Computed values

compound  space group  case  functional  result
Al3NPAs  P3m1  -  PBE  mean atomic volume 18.0 Å³ per atom
CsGaOSe  Pmm2  pressure: 4 GPa  PBE  mean atomic volume 24.4 Å³ per atom
LiAgPbN₂  P-4m2  -  PET-OMat-S (machine-learned potential)  GH 15.43 GPa; VRH-averaged elastic modulus E 43.10 GPa; elastic stiffness constant C11 123.0 GPa; elastic stiffness constant C12 71.40 GPa; elastic stiffness constant C13 40.43 GPa; elastic stiffness constant C33 92.79 GPa
ordered Sr₀.₅Ca₀.₅F₂  R-3m  -1.5% isotropic strain within the (0001) plane  PBEsol  lowest ω_opt(Γ) (< 0 if imaginary) 117.4 cm^-1